Calculated properties

We ran r2SCAN meta-GGA on ordered Cd-for-W substitution (1 per 16 W sites) in W [Im-3m] (W15Cd (Pm-3m), neutral cell, [100] uniaxial tension with lateral and shear stresses relaxed) and found that its true stress at 1% elongation is 3.60 GPa, its true stress at 2.5% elongation is 8.52 GPa, its true stress at 5% elongation is 15.5 GPa, its true stress at 7.5% elongation is 20.2 GPa, its true stress at 10% elongation is 22.6 GPa and its true stress at 12.5% elongation is 23.6 GPa.

We ran DFT (PBEsol) on ordered La-for-Mo substitution (1 per 16 Mo sites) in Mo [Im-3m] (Mo15La (Pm-3m), neutral cell, [100] uniaxial tension with lateral and shear stresses relaxed) and found that its true stress at 1% elongation is 3.57 GPa, its true stress at 2.5% elongation is 8.57 GPa, its true stress at 5% elongation is 15.8 GPa, its true stress at 7.5% elongation is 21.1 GPa, its true stress at 8.8% elongation is 22.6 GPa and its true stress at 10% elongation is 23.4 GPa.